Ni-Al compound NiAl [Pm-3m], I_i, alternative low-energy site, I replacing and ejecting Al, coordinated by 8 Ni and 7 Al, with one Al_Ni antisite, off-site Ni host atoms, 0.19 Å from closest ideal Al position; r2SCAN meta-GGA; energy quantum of the softest of the three localised iodine vibrations with the host held fixed 15 meV; second-lowest of the three local vibrational mode energies of I (host atoms fixed) 15 meV; highest I vibrational frequency ħω in the rigid-lattice approximation 17 meV
RuSi [Pm-3m], I migration by the interstitial mechanism, at rest I takes a site of Si and pushes that atom out, at the highest saddle for diffusion in three dimensions, I next to 6 Si and 6 Ru, host Si displaced off the lattice sites; r2SCAN meta-GGA; energy quantum of the softest of the three localised iodine vibrations with the host held fixed 21 meV; second-lowest of the three local vibrational mode energies of I (host atoms fixed) 27 meV; highest I vibrational frequency ħω in the rigid-lattice approximation 28 meV